Relaxed structures from a DFT study of the etch step (*GeF)(*Si)2SiF + F2(g) → (*GeF)(*Si)SiF2 + *SiF (F2 breaking the Si-Si back bond) on Si0.5Ge0.5(100)-(2×1), with one F on each dimer atom

They can include metastable forms, forms that only their symmetry keeps from distorting, and reference structures, such as a clean host or a free molecule. Many lattices were held, and may come from another functional. Learned potentials proposed many of the starting structures, and made any amorphous part.

A slab (10 F, 28 Ge, 16 H and 28 Si atoms), relaxed in r2SCAN+rVV10 with the first 32 atoms held:
82
Lattice="11.0667 0 0 0 11.0667 0 0 0 27.5" pbc="T T F"
H 3.598 0.842 6.015
H 9.121 0.841 6.005
H 4.704 1.916 6.021
H 10.257 1.954 6.036
H 0.807 3.582 6.037
H 6.372 3.599 6.017
H 1.93 4.685 6.029
H 7.483 4.721 6.046
H 9.133 6.326 6.044
H 3.584 6.371 6
H 4.724 7.489 6.036
H 10.237 7.505 6.044
H 0.831 9.102 6.049
H 6.342 9.119 6.042
H 1.928 10.234 6.017
H 7.467 10.225 6.018
Ge 2.767 0 6.959
Ge 8.3 0 6.959
Si 0 2.767 6.959
Ge 5.533 2.767 6.959
Ge 2.767 5.533 6.959
Si 8.3 5.533 6.959
Si 0 8.3 6.959
Si 5.533 8.3 6.959
Si 1.383 1.383 8.343
Ge 6.917 1.383 8.343
Si 4.15 4.15 8.343
Ge 9.683 4.15 8.343
Si 1.383 6.917 8.343
Si 6.917 6.917 8.343
Ge 4.15 9.683 8.343
Ge 9.683 9.683 8.343
Si 2.726 2.806 9.671
Si 0.05 5.518 9.705
Ge 5.537 5.527 9.727
Ge 2.749 8.282 9.746
Si 8.258 8.303 9.686
Si 5.545 11.054 9.72
Ge 0.002 0.039 9.769
Ge 8.329 2.739 9.791
Ge 4.115 1.391 11.007
Ge 9.664 6.907 11.001
Si 1.366 4.123 11.118
Si 6.933 4.154 11.081
Si 1.397 9.697 11.084
Si 9.709 1.392 11.226
Ge 4.157 6.918 11.213
Ge 6.909 9.672 11.16
Ge 5.537 2.773 12.418
Si 8.279 5.54 12.374
Ge 11.047 8.327 12.413
Si 2.768 11.056 12.389
Si 0.036 2.758 12.551
Ge 2.724 5.485 12.596
Si 5.536 8.312 12.616
Ge 8.335 11.06 12.642
Si 1.418 1.295 13.826
Ge 9.665 4.218 13.849
Si 6.954 6.853 13.828
Si 4.119 9.766 13.844
Ge 1.306 6.945 13.95
Ge 6.838 1.401 13.987
Ge 4.198 4.112 13.976
Si 9.759 9.638 13.958
Ge 3.252 2.17 15.116
Ge 7.754 3.364 15.111
Si 6.034 5.123 15.123
Ge 8.806 7.738 15.074
Ge 2.262 8.882 15.078
Si 0.494 10.611 15.104
Si 4.997 0.432 15.155
Si 10.547 6.01 15.151
F 5.702 5.554 16.621
F 0.176 11.038 16.607
F 5.334 0.001 16.652
F 2.742 2.554 16.744
F 10.877 5.596 16.653
F 8.289 8.057 16.723
F 2.732 8.5 16.719
F 8.229 3.107 16.782
F 8.285 10.397 16.838
F 8.336 0.753 16.867

A slab (10 F, 28 Ge, 16 H and 28 Si atoms), relaxed in r2SCAN+rVV10 with the first 32 atoms held:
82
Lattice="11.0667 0 0 0 11.0667 0 0 0 27.5" pbc="T T F"
H 3.598 0.842 6.015
H 9.121 0.841 6.005
H 4.704 1.916 6.021
H 10.257 1.954 6.036
H 0.807 3.582 6.037
H 6.372 3.599 6.017
H 1.93 4.685 6.029
H 7.483 4.721 6.046
H 9.133 6.326 6.044
H 3.584 6.371 6
H 4.724 7.489 6.036
H 10.237 7.505 6.044
H 0.831 9.102 6.049
H 6.342 9.119 6.042
H 1.928 10.234 6.017
H 7.467 10.225 6.018
Ge 2.767 0 6.959
Ge 8.3 0 6.959
Si 0 2.767 6.959
Ge 5.533 2.767 6.959
Ge 2.767 5.533 6.959
Si 8.3 5.533 6.959
Si 0 8.3 6.959
Si 5.533 8.3 6.959
Si 1.383 1.383 8.343
Ge 6.917 1.383 8.343
Si 4.15 4.15 8.343
Ge 9.683 4.15 8.343
Si 1.383 6.917 8.343
Si 6.917 6.917 8.343
Ge 4.15 9.683 8.343
Ge 9.683 9.683 8.343
Si 2.718 2.807 9.659
Si 0.042 5.53 9.719
Ge 5.548 5.522 9.714
Ge 2.732 8.296 9.746
Si 8.275 8.28 9.686
Si 5.558 11.046 9.715
Ge 0.023 0.026 9.781
Ge 8.334 2.728 9.796
Ge 4.129 1.406 10.972
Ge 9.705 6.955 11.048
Si 1.355 4.108 11.111
Si 6.944 4.166 11.072
Si 1.357 9.646 11.14
Ge 6.931 9.66 11.149
Si 9.711 1.365 11.235
Ge 4.134 6.897 11.175
Si 2.791 0.011 12.353
Ge 5.481 2.838 12.383
Si 8.304 5.535 12.366
Si 0.039 2.733 12.562
Ge 2.681 5.503 12.575
Si 5.575 8.244 12.567
Ge 10.847 8.526 12.572
Ge 8.363 11.005 12.661
Si 3.93 9.503 13.668
Si 1.432 1.245 13.823
Si 6.986 6.828 13.834
Ge 1.159 6.919 13.839
Ge 6.837 1.462 13.851
Ge 9.662 4.195 13.86
Ge 4.175 4.177 13.966
Si 9.441 9.928 14.537
Ge 3.168 2.28 15.131
Ge 7.743 3.349 15.092
Si 6.037 5.125 15.133
Ge 2.134 8.746 15.051
F 4.803 10.297 15.106
Si 10.515 5.987 15.162
Ge 8.783 7.713 15.17
Si 0.529 10.599 15.19
Si 5.169 0.906 15.42
F 8.563 10.739 15.679
F 5.679 5.542 16.627
F 10.933 5.571 16.642
F 2.874 8.419 16.606
F 0.548 0.046 16.705
F 2.582 2.731 16.713
F 8.158 2.896 16.727
F 8.155 7.759 16.811
F 5.583 0.771 16.931

A slab (10 F, 28 Ge, 16 H and 28 Si atoms), relaxed in r2SCAN+rVV10 with the first 32 atoms held:
82
Lattice="11.0667 0 0 0 11.0667 0 0 0 22.5" pbc="T T F"
H 3.598 0.842 6.015
H 9.121 0.841 6.005
H 4.704 1.916 6.021
H 10.257 1.954 6.036
H 0.807 3.582 6.037
H 6.372 3.599 6.016
H 1.93 4.685 6.029
H 7.483 4.721 6.046
H 9.133 6.326 6.044
H 3.584 6.371 6
H 4.724 7.489 6.036
H 10.237 7.505 6.044
H 0.831 9.102 6.049
H 6.342 9.119 6.042
H 1.928 10.234 6.016
H 7.467 10.225 6.018
Ge 2.767 0 6.959
Ge 8.3 0 6.959
Si 0 2.767 6.959
Ge 5.533 2.767 6.959
Ge 2.767 5.533 6.959
Si 8.3 5.533 6.959
Si 0 8.3 6.959
Si 5.533 8.3 6.959
Si 1.383 1.383 8.343
Ge 6.917 1.383 8.343
Si 4.15 4.15 8.343
Ge 9.683 4.15 8.343
Si 1.383 6.917 8.343
Si 6.917 6.917 8.343
Ge 4.15 9.683 8.343
Ge 9.683 9.683 8.343
Si 2.733 2.801 9.658
Ge 5.535 5.527 9.727
Si 0.033 5.554 9.687
Ge 2.738 8.284 9.75
Si 8.261 8.304 9.7
Si 5.562 11.044 9.736
Ge 0 0.033 9.77
Ge 8.335 2.722 9.791
Ge 4.114 1.383 11.004
Si 1.386 4.18 11.04
Ge 9.666 6.925 11.034
Si 6.935 4.141 11.065
Si 1.369 9.682 11.099
Si 9.724 1.382 11.239
Ge 4.157 6.929 11.211
Ge 6.946 9.676 11.209
Ge 5.555 2.746 12.405
Si 0.04 2.868 12.436
Si 8.258 5.532 12.365
Si 2.739 11.051 12.383
Ge 11.062 8.313 12.487
Ge 2.733 5.469 12.578
Si 5.515 8.323 12.629
Ge 8.413 11.033 12.736
Si 1.48 1.498 13.674
Ge 9.648 4.208 13.826
Si 6.888 6.799 13.807
Ge 4.216 4.093 13.948
Si 4.071 9.774 13.858
Ge 6.837 1.372 13.989
Ge 1.314 6.873 13.975
Si 9.769 9.522 14.109
F 0.356 0.729 14.569
Ge 3.259 2.196 15.114
Ge 7.76 3.323 15.11
Si 6.027 5.079 15.125
Ge 8.702 7.631 15.077
Si 4.977 0.433 15.161
Si 10.51 5.964 15.17
Ge 2.386 8.704 15.188
Si 0.267 9.665 15.928
F 5.687 5.507 16.62
F 10.851 5.486 16.648
F 3.207 8.064 16.601
F 5.313 0 16.657
F 2.688 2.602 16.713
F 8.112 8.067 16.668
F 8.25 2.982 16.752
F 10.929 8.428 16.868
F 0.301 10.894 16.917

A slab (10 F, 28 Ge, 16 H and 28 Si atoms), relaxed in r2SCAN+rVV10 with the first 32 atoms held:
82
Lattice="11.0667 0 0 0 11.0667 0 0 0 22.5" pbc="T T F"
H 3.598 0.842 6.015
H 9.121 0.841 6.005
H 4.704 1.916 6.021
H 10.257 1.954 6.036
H 0.807 3.582 6.037
H 6.372 3.599 6.016
H 1.93 4.685 6.029
H 7.483 4.721 6.046
H 9.133 6.326 6.044
H 3.584 6.371 6
H 4.724 7.489 6.036
H 10.237 7.505 6.044
H 0.831 9.102 6.049
H 6.342 9.119 6.042
H 1.928 10.234 6.016
H 7.467 10.225 6.018
Ge 2.767 0 6.959
Ge 8.3 0 6.959
Si 0 2.767 6.959
Ge 5.533 2.767 6.959
Ge 2.767 5.533 6.959
Si 8.3 5.533 6.959
Si 0 8.3 6.959
Si 5.533 8.3 6.959
Si 1.383 1.383 8.343
Ge 6.917 1.383 8.343
Si 4.15 4.15 8.343
Ge 9.683 4.15 8.343
Si 1.383 6.917 8.343
Si 6.917 6.917 8.343
Ge 4.15 9.683 8.343
Ge 9.683 9.683 8.343
Si 5.509 0.001 9.704
Si 2.722 2.803 9.684
Si 0.06 5.496 9.719
Ge 5.536 5.534 9.727
Ge 2.745 8.297 9.749
Si 8.267 8.29 9.676
Ge 0.012 0.042 9.771
Ge 8.353 2.737 9.791
Ge 4.092 1.388 11.037
Ge 9.681 6.904 11.001
Si 6.96 4.167 11.058
Ge 6.851 9.644 11.08
Si 1.418 9.731 11.106
Si 9.737 1.392 11.24
Si 1.361 4.084 11.167
Ge 4.147 6.928 11.21
Ge 5.549 2.805 12.375
Si 8.308 5.529 12.379
Ge 11.059 8.352 12.403
Si 2.773 11.057 12.479
Ge 8.233 11.062 12.494
Ge 2.706 5.514 12.598
Si 5.548 8.307 12.61
Si 0.069 2.694 12.669
Si 6.975 6.843 13.816
Si 9.546 9.577 13.768
Ge 6.855 1.421 13.913
Ge 4.273 4.202 13.917
Ge 9.687 4.221 13.881
Si 4.171 9.76 13.877
Si 1.543 1.302 14.028
Ge 1.282 6.98 13.963
F 10.321 10.652 14.708
Si 5.073 0.471 15.149
Ge 3.424 2.306 15.102
Ge 7.777 3.336 15.106
Si 6.083 5.129 15.124
Ge 8.77 7.755 15.092
Si 10.531 6.042 15.181
Ge 2.426 8.744 15.186
Si 1.409 10.84 15.909
F 5.52 0.047 16.616
F 5.74 5.554 16.618
F 3.153 8.002 16.6
F 2.918 2.864 16.684
F 8.228 2.938 16.747
F 10.874 5.649 16.685
F 8.247 8.244 16.685
F 2.666 0.177 16.826
F 0.225 10.832 16.953
